Simulation summary

compound; space group; system; theory; remark; result; expt.
RbBiSe2; R-3m; -; SevenNet-l3i5 (machine-learned potential); -; lowest ω_opt(Γ) (< 0 if imaginary) 44.56 cm-1; -
LaRh2B2O; I4/mmm; shear strain of +4.5% between the [110] and [001] directions; r²SCAN; -; "mean nearest-neighbour distance 1.946 angstrom; min. O–1NN distance 1.538 angstrom; d_max from O to its first coordination shell 1.538 angstrom"; -
Ti4Cr4C3N; I4mm; -; HSE; -; cell volume per atom 10.5 Å3/atom; -
Na2LaBiS4; P2/m; +1.5% uniaxial deformation along [100], cell otherwise fixed; GGA-PBEsol; -; computed band-gap energy 1.86 eV; -
cubic barium fluoride; -; relaxed from the fluorite structure; PET-OMAD-S (machine-learned potential); -; incompressibility 64 GPa; bulk modulus 57 GPa
KTlS2; I4/mcm; -; LDA; -; cell volume per atom 24.1 Å3/atom; -
CsKRbIrH6; F-43m; -; GGA-PBEsol; doubtful: the cell and its end members may not have kept one structure; mixing enthalpy with respect to Fm-3m Cs2RbIrH6 and Fm-3m K2RbIrH6 6.306 meV/atom; -
chalcopyrite InGaP2; -; -; LDA; -; relative total energy (P-4m2 phase taken as zero) -13.48 meV/atom; -
Ag5In; R32; -; r²SCAN; -; "phonon-limited basal-plane resistivity at 300 K 5.141 μΩ-cm; phonon-limited resistivity along the c axis at 300 K 4.507 μΩ-cm; λ_ep 0.220; electronic mean free path at T = 300 K 26.03 nm"; -
KSbTe2; R-3m; -; r²SCAN; -; electron band mass 0.16 m₀; -
CaAl2B2O7; R32; -; PET-MAD-S 1.6 (machine-learned potential); -; cell volume per atom 13.1 Å3/atom; -
CaSe; F-43m; -; DD-RSH-CAM; -; computed band-gap energy 4.96 eV; CaSe (NaCl type, Fm-3m): band gap 3.85 eV (single crystal, 2 K, indirect, X conduction band to Gamma valence band)
Cu4ZnAl; C2/m; -; GGA-PBEsol; -; Debye temperature from elastic constants 342.6 K; -
W8Pd; I4/mmm; -; r²SCAN; without LO-TO splitting; top zone-centre optical mode 208 cm-1; -
Rb2SrSnTe4; I-42m; -; GGA-PBEsol; doubtful; "mean electronic dielectric constant ε_∞ 6.827; n_∞ (orientational average) 2.613"; -
Sr2Cu; Fm-3m; -; rev-vdW-DF2; -; isotropic Poisson ratio (VRH) 0.390; -
Ba2Lu2O5; P4/mmm; (001) biaxial strain, ε = +3%; MACE-MPA-0 (machine-learned potential); -; cell volume per atom 18.2 Å3/atom; -
ZnZrPbO5; P-1; -; GGA-PBEsol; -; cell volume per atom 12.8 Å3/atom; -
MnFeB2; Amm2; -; AM05; -; cell volume per atom 7.9 Å3/atom; -
Ga4AsPSb2; I-4; +1% uniaxial strain along [100]; B3LYP; -; cell volume per atom 26.3 Å3/atom; -
FeCo2In4; I4/mmm; -; r²SCAN; doubtful: the run may have ended in a false, metastable or unconverged electronic or spin state; E_f 0.21 eV atom⁻¹; -
ZrPtS3Te; P3m1; (0001) biaxial strain, ε = -1%; LDA; -; cell volume per atom 20.8 Å3/atom; -
C54 titanium disilicide; -; +2.4% uniaxial deformation along [001], cell otherwise fixed; HSE; -; N(E) within ~0.2 eV of E_F 0.306 states/eV per atom; -
Nb2Mo3; R-3m; at 6 GPa; TM; -; N(E) within ~0.2 eV of E_F 0.565 states/eV per atom; -